Simulation summary

| crystal | space group | theory | formation enthalpy [eV/atom] |
|---|---|---|---|
| tetragonal Ga2Zr3 | P4/mbm | HSE06 hybrid DFT | -0.6 |